* Si (silicon), antimony–nitrogen defect pair (Sb_Si–N_i), charge +1, spin 1/2, about Cs symmetry, nucleus: Si with 4 Si at 2.33 to 2.36 Å, 3.72 Å from the atom with the most spin, mean of 2 alike: DD-PBE0 on HSE06 geometries (remark: sensitive to the k-mesh; the isotropic part lacks core polarization) isotropic ²⁹Si hyperfine coupling a -20.8 MHz, axial ²⁹Si hyperfine coupling b (A∥ = a + 2b) -3.63 MHz